Computed values

With MS2, we obtain for Nb5MoC3B3 (space group P3m1, #156) (at 5 GPa) a DOS within ~0.4 eV of EF of 0.416 states/eV per atom.